With rev-vdW-DF2, we obtain for adsorbed BO on Al/Ir-terminated IrAl(110) a minimum adsorbate–surface B–Ir distance of 1.96 Å, a minimum adsorbate–surface B–Al distance of 2.25 Å, a minimum adsorbate–surface O–Al distance of 1.98 Å and a B–O bond length in the adsorbate of 1.27 Å.
With rev-vdW-DF2, we obtain for BOC(CH3)(CHC(CH3)(O)) on Ir(111) (remark: some starts fell apart, so it may be short-lived) a minimum adsorbate–surface B–Ir distance of 2.08 Å, a minimum adsorbate–surface C–Ir distance of 2.12 Å, a minimum adsorbate–surface O–Ir distance of 2.11 Å, a B–O bond length in the adsorbate of 1.38 Å, a d_max(O-C) within the adsorbate of 1.48 Å and a longest intra-adsorbate C-C bond length of 1.55 Å.